{"formula": "La2Ru2GeSi", "sg": "P4mm", "xc": "HSE06", "mean atomic volume [Å3/atom]": 22}
{"formula": "calcium lanthanum aluminum silicide CaLaAl2Si2", "sg": "C2/m", "xc": "PBEsol", "mean atomic volume [Å3/atom]": 22}
{"formula": "scandium aluminum nitride Sc6AlN7", "sg": "C2/m", "xc": "r2SCAN+D3(BJ)", "mean atomic volume [Å3/atom]": 11}
{"formula": "Ta-Mo compound TaMo5", "sg": "C2/m", "xc": "PET-MAD-S 1.6 (machine-learned potential)", "mean atomic volume [Å3/atom]": 16}
{"formula": "V-Fe-Pt compound V2Fe3Pt3", "sg": "C222", "xc": "PBEsol", "remark": "doubtful", "mean atomic volume [Å3/atom]": 13}
{"formula": "YFeRuAsP", "sg": "C2", "xc": "HISS+SOC", "mean atomic volume [Å3/atom]": 15}
{"formula": "silver bromide Ag3Br5", "sg": "C2/m", "xc": "PET-OMat-S (machine-learned potential)", "mean atomic volume [Å3/atom]": 31}
{"formula": "Co2Ni3", "sg": "I4/mmm", "xc": "EAM (force field)", "mean atomic volume [Å3/atom]": 12}